Simulation summary

HSE06 hybrid DFT predicts that TaVO5(100) surface in Pnma (O termination above V, from the bulk band edges) has a conduction band minimum below the vacuum level of 5.9 eV.